ErSi on Si(001), with segregated Mg; r2SCAN with HSE06 band edges (remark: this method failed its lab check; 4f levels left out); electron barrier height: 0.37 eV; hole barrier height: 0.75 eV